{"compound": "Fe-Ni compound Fe3Ni", "space_group": "P4/mmm, #123", "method": "r²SCAN", "mean atomic volume [Å³ per atom]": 12}